We ran transition-state theory on HSE06-D3(BJ)//r2SCAN+rVV10 on the reaction C6H6N* + H2O → aniline + OH* at a full inhibitor layer of aniline (bound by aniline + OH* → C6H6N* + H2O; 4.2 per nm²) on Cu2O(100) with 5.6 bridging OH per nm² (a model of copper's native oxide) (1.43 nm² cell, gas at 10 Pa) (remark: r2SCAN+rVV10 missed its lab check on layers' densities and losses; a higher saddle may lie on the way; an unconfirmed saddle; the top comes before the co-reactant splits; with estimated vibrations) and found that its log10 of the net turnover frequency in s⁻¹ at 150 °C, neglecting competing reactions is -11.7, its log10 of the net turnover frequency in s⁻¹ at 250 °C, neglecting competing reactions is -9.1, its log10 of the net turnover frequency in s⁻¹ at 350 °C, neglecting competing reactions is -7.3 and its log10 of the net turnover frequency in s⁻¹ at 450 °C, neglecting competing reactions is -6.0.

When the reaction [C6H5N]H* + HfCl4 → [C6H5N]HfCl3* + HCl at a full inhibitor layer of aniline (bound by aniline → C6H6N* + H*; 1.4 per nm²), less one molecule per cell, on a-SiO2 in the dried state (surface concentration of free OH: 1.4/nm²) with Si sites that are strained and exposed (surface cell area 1.45 nm², p = 10 Pa) is calculated with transition-state theory on ωB97M-V//r2SCAN+rVV10 (remark: not checked against measurements; an unconfirmed saddle; one patch of a glass that a learned potential made; the slab has a lower form; with estimated vibrations), the log10 of the net turnover frequency in s⁻¹ at 150 °C, neglecting competing reactions is -9.4, the log10 of the net turnover frequency in s⁻¹ at 250 °C, neglecting competing reactions is -5.5 and the log10 of the net turnover frequency in s⁻¹ at 350 °C, neglecting competing reactions is -4.4.

When the reaction C2F3O2* → CF3* + CO2 at a full inhibitor layer of CF3COOH (bound by CF3COOH → C2O2F3* + ½ H2; 6.3 per nm²) on clean Ru(0001) (cell footprint 1.57 nm²) is calculated with transition-state theory on optB88-vdW//r2SCAN+rVV10 (remark: r2SCAN+rVV10 missed its lab check on layers' densities and losses; faster ways of decomposing weren't searched; other bonds change too; the loss may only thin the layer; with estimated vibrations), the log10 of the net turnover frequency in s⁻¹ at 150 °C, neglecting competing reactions is -11.5, the log10 of the net turnover frequency in s⁻¹ at 250 °C, neglecting competing reactions is -6.8, the log10 of the net turnover frequency in s⁻¹ at 350 °C, neglecting competing reactions is -3.6 and the log10 of the net turnover frequency in s⁻¹ at 450 °C, neglecting competing reactions is -1.3.

We ran transition-state theory on r2SCAN+rVV10 on the reaction [C2H4S]H* + RuO4 → [C2H4S]ORuO2(OH)* at a full inhibitor layer of ethanethiol (bound by EtSH → C2H5S* + ½ H2; 6.1 per nm²) on clean Cu(111) (surface cell area 1.48 nm², p = 10 Pa) (remark: not checked against measurements; a product has no bond to the surface, and might desorb; each molecule is taken to wait as the bound ion; other bonds change too; the adsorbed precursor is ionized, so this holds only at about one per cell; with estimated vibrations) and found that its log10 of the net turnover frequency in s⁻¹ at 150 °C, neglecting competing reactions is -0.9, its log10 of the net turnover frequency in s⁻¹ at 250 °C, neglecting competing reactions is -0.3 and its log10 of the net turnover frequency in s⁻¹ at 350 °C, neglecting competing reactions is -0.2.

We ran transition-state theory on optB88-vdW//r2SCAN+rVV10 on the reaction C5H7O2* + H2 → Hacac + H* at a full inhibitor layer of acetylacetone (enol) (bound by Hacac + OH* → C5H7O2* + H2O; 3.6 per nm²) on a-Al2O3 with a surface OH coverage of 7.2 per nm² (surface cell area 1.11 nm², p = 10 Pa) (remark: r2SCAN+rVV10 missed its lab check on layers' densities and losses; one patch of a glass that a learned potential made; the loss may only thin the layer; the slab has a lower form) and found that its log10 of the net turnover frequency in s⁻¹ at 150 °C, neglecting competing reactions is -18.5, its log10 of the net turnover frequency in s⁻¹ at 250 °C, neglecting competing reactions is -14.5, its log10 of the net turnover frequency in s⁻¹ at 350 °C, neglecting competing reactions is -11.7 and its log10 of the net turnover frequency in s⁻¹ at 450 °C, neglecting competing reactions is -9.8.

We ran transition-state theory on optB88-vdW//r2SCAN+rVV10 on the reaction MoO2Cl2 → MoO2Cl* + Cl* at a full inhibitor layer of methanethiol (bound by MeSH → CH3S* + ½ H2; 7.8 per nm²) on clean Mo(110) (surface cell area 1.54 nm², p = 10 Pa) (remark: not checked against measurements; a product has no bond to the surface, and might desorb; an inhibitor lifts off the surface, over an unknown barrier; an unconfirmed saddle; includes a rearrangement of the surface; the adsorbed precursor is ionized, so this holds only at about one per cell; the inhibitors move aside, over an unknown barrier; the product can fall back, so it assumes a further step that takes 1 s; with estimated vibrations) and found that its log10 of the net turnover frequency in s⁻¹ at 250 °C, neglecting competing reactions is -5.9, its log10 of the net turnover frequency in s⁻¹ at 400 °C, neglecting competing reactions is -7.7 and its log10 of the net turnover frequency in s⁻¹ at 550 °C, neglecting competing reactions is -8.9.

When the reaction [C2H5O]* + Hf(OtBu)4 → OtBu* + [C2H5O]Hf(OtBu)3 (Hf(OtBu)4 = tetrakis(tert-butoxo)hafnium) at a full inhibitor layer of ethanol (bound by EtOH + OH* → C2H5O* + H2O; 5.9 per nm²) on a-HfO2 with a surface OH coverage of 6.7 per nm² (surface cell area 1.19 nm², p = 10 Pa) is calculated with transition-state theory on optB88-vdW//r2SCAN+rVV10 (remark: not checked against measurements; crowded by its periodic images; from a constrained structure, not a true saddle; in the adsorbed product the ligand only bridges to the surface; one patch of a glass that a learned potential made; the constraint may raise the top; the separated products may be too high; with estimated vibrations), the log10 of the net turnover frequency in s⁻¹ at 150 °C, neglecting competing reactions is -26.7, the log10 of the net turnover frequency in s⁻¹ at 250 °C, neglecting competing reactions is -23.2 and the log10 of the net turnover frequency in s⁻¹ at 350 °C, neglecting competing reactions is -20.8.

We ran transition-state theory on optB88-vdW//r2SCAN+rVV10 on the reaction RuO4 → RuO4* (in which the surface's Si-N bond parts) at a full inhibitor layer of benzenethiol (bound by PhSH + NH2* → C6H5S* + NH3; 3.4 per nm²) on amorphous Si3N4 surface with 4.3 NH2 nm⁻² and 4.3 NH nm⁻² (surface cell area 1.16 nm², p = 10 Pa) (remark: not checked against measurements; from a constrained structure, not a true saddle; its edge-sharing tetrahedra may be unusually reactive; one patch of a glass that a learned potential made; the final products' energy is unknown; the slab has a lower form; with estimated vibrations) and found that its log10 of the net turnover frequency in s⁻¹ at 150 °C, neglecting competing reactions is -32.1, its log10 of the net turnover frequency in s⁻¹ at 250 °C, neglecting competing reactions is -25.8 and its log10 of the net turnover frequency in s⁻¹ at 350 °C, neglecting competing reactions is -21.5.